Simulation summary

According to DFT-r2SCAN, WVGe2Si2 in P4mm has a formation energy of -0.14 eV per atom.
According to DFT-r2SCAN, HfNbCN in P4/mmm has a formation energy of -1.25 eV per atom.
Measurements on K2SnCl6 (Fm-3m) find a formation enthalpy of -1477 kJ/mol, or -1.7009 eV/atom (298 K). According to DFT (LDA), tetragonal potassium hexachlorostannate in P4/mnc (remark: doubtful: it includes the strain energy of another functional's geometry) has a formation energy of -1.83 eV per atom.
At the MACE-MPA-0 (machine-learned potential) level, SnZn$_2$O$_3$ in P6$_3$mc shows a formation energy of -1.36 eV per atom.
At the DFT-r2SCAN level, InBTeF$_4$ in F-43m shows a formation energy of -2.12 eV per atom.
At the DFT-PBE level, TiNiGeSi in Pm (remark: doubtful: it includes the strain energy of another functional's geometry) shows a formation energy of -0.37 eV per atom.
According to DFT-PBE, Pt$_3$Mg$_3$SnSb in Pmm2 has a formation energy of -0.43 eV per atom.
According to DFT-PBE, Sr4Pb3 in I-43d has a formation energy of -0.42 eV per atom.
At the r2SCAN+SOC level, Ta$_2$CSi in Pmc2$_1$ (remark: doubtful: it includes the strain energy of another functional's geometry) shows a formation energy of -0.19 eV per atom.
At the PET-OMat-S (machine-learned potential) level, PtCuGa$_6$ in P-6m2 shows a formation energy of -0.12 eV per atom.
At the PET-OMat-S (machine-learned potential) level, FePtNi in P3m1 shows a formation energy of -0.07 eV per atom.
At the optB86b-vdW level, SnSi2CGe2 in P3m1 shows a formation energy of 0.28 eV per atom.
At the PW91 level, BaFe2ZrO6 in P4/mmm (remark: doubtful: it includes the strain energy of another functional's geometry) shows a formation energy of -2.07 eV per atom.
According to PBE+U, Ba$_3$VRu$_2$O$_9$ in P6$_3$/mmc has a formation energy of -2.47 eV per atom.
At the PBE+U level, Cs$_3$Cr$_2$F$_9$ in P6$_3$/mmc shows a formation energy of -3.11 eV per atom.
According to DFT-r2SCAN, Au$_4$NBr in I-4m2 has a formation energy of 0.55 eV per atom.
At the DFT (LDA) level, HfSi$_5$C$_3$Ge$_3$ in P3m1 (remark: doubtful: it includes the strain energy of another functional's geometry) shows a formation energy of 0.07 eV per atom.
At the r2SCAN+rVV10 level, Pt$_3$GeSi in Cmcm (remark: doubtful: it includes the strain energy of another functional's geometry) shows a formation energy of -0.55 eV per atom.
At the PBE+U level, SrFeCrF$_7$ in C2/c shows a formation energy of -3.24 eV per atom.
According to optB88-vdW, InGaSSe in R3m has a formation energy of -0.61 eV per atom.
According to DFT-PBE, Sn$_2$ZnF$_6$ in Immm (remark: doubtful: it includes the strain energy of another functional's geometry) has a formation energy of -2.17 eV per atom.
According to rVV10, Ge$_2$VSbTe$_5$ in P3m1 has a formation energy of -0.10 eV per atom.
According to PET-OMat-S (machine-learned potential), Zr$_3$V$_2$CN$_4$ in R-3m has a formation energy of -1.34 eV per atom.
At the DFT-r2SCAN level, Ti$_4$SiPd in P-6m2 (remark: doubtful: it includes the strain energy of another functional's geometry) shows a formation energy of -0.50 eV per atom.
At the PET-OMat-S (machine-learned potential) level, TiWN$_2$ in P3m1 shows a formation energy of -0.75 eV per atom.
According to DFT-PBE, Sc$_2$GaAlO$_6$ in P-6m2 (remark: doubtful: it includes the strain energy of another functional's geometry) has a formation energy of -2.94 eV per atom.
According to SevenNet-0 (machine-learned potential), ZnSnO$_2$ in P4/nmm (remark: doubtful: it includes the strain energy of another functional's geometry) has a formation energy of -1.20 eV per atom.
As measured, HfO2 (P21/c) has a formation enthalpy of -1144.7 kJ/mol (monoclinic, 298 K). According to DFT (LDA), monoclinic hafnia in P2$_1$/c has a formation energy of -4.02 eV per atom.
According to DFT (LDA), BaPbTi$_2$S$_6$ in P4/mmm (remark: doubtful: it includes the strain energy of another functional's geometry) has a formation energy of -1.37 eV per atom.
At the r2SCAN+D3(BJ) level, GeSiO$_4$ in Cmmm shows a formation energy of -2.38 eV per atom.
According to BLYP, ScInN$_2$ in Cm has a formation energy of -0.91 eV per atom.
According to DFT-PBE, W$_2$MoSi$_6$ in C222 has a formation energy of -0.33 eV per atom.